r2SCAN+rVV10 predicts that SiH4 adsorbed on the bare (111) facet of Pd (coverage 0.95 per nm², reacted: split into SiH (on Pd) and 3 × H (on Pd), 3 Si-H bonds opened) has a Bader charge of the adsorbate, summed over its original atoms of 0.98 e and a ΔΦ of -0.25 eV.

r2SCAN+rVV10 gives HCl on clean RuO2(110) (coverage 0.85 per nm², reacted: split into Cl (on Ru) and H (on O), 1 Cl-H bond opened) (remark: the slab's magnetism is unchecked; the slab's magnetism is probably much exaggerated) a Bader charge of the adsorbate, summed over its original atoms of 0.10 e, a ΔΦ of 0.32 eV and an absolute Hirshfeld spin moment of the adsorbate of 0.08 μB.

r2SCAN+rVV10 predicts that Br2 on clean TiN(100) (coverage 0.86 per nm², reacted: split into 2 × Br (on Ti), 1 Br-Br bond opened) has a Bader charge of the adsorbate, summed over its original atoms of -1.32 e and a ΔΦ of 1.84 eV.

r2SCAN+rVV10 predicts that XeF2 adsorbed on bare Rh(111) (coverage 1.01 per nm², reacted: split into Xe (on Rh) and 2 × F (on Rh), 2 Xe-F bonds opened) has a Bader charge of the adsorbate, summed over its original atoms of -1.21 e and a ΔΦ of -0.18 eV.

r2SCAN+rVV10 predicts that SiH4 adsorbed on the bare (111) facet of Ir (coverage 0.98 per nm², reacted: split into SiH (on Ir) and 3 × H (on Ir), 3 Si-H bonds opened) has a Bader charge of the adsorbate, summed over its original atoms of 1.27 e and a ΔΦ of -0.62 eV.

r2SCAN+rVV10 gives InCl3 adsorbed on the bare (110) facet of Mo (coverage 0.89 per nm², reacted: split into In (on Mo) and 3 × Cl (on Mo), 3 In-Cl bonds opened) a Bader charge of the adsorbate, summed over its original atoms of -1.86 e and a ΔΦ of -0.28 eV.

r2SCAN+rVV10 gives SiI4 adsorbed on the bare (110) facet of W (coverage 0.88 per nm², reacted: split into Si (on W) and 4 × I (on W), 4 I-Si bonds opened) a Bader charge of the adsorbate, summed over its original atoms of -1.94 e and a ΔΦ of -0.84 eV.

r2SCAN+rVV10 gives F2 adsorbed on Ge(100)-(2×1), with one H on each dimer atom (coverage 0.78 per nm², reacted: split into HF (with H from the surface, unbound) and F (on Ge), 1 F-F bond opened) a Bader charge of the adsorbate, summed over its original atoms of -1.53 e and an E_vac(after adsorption) − E_vac(before adsorption) of 0.27 eV.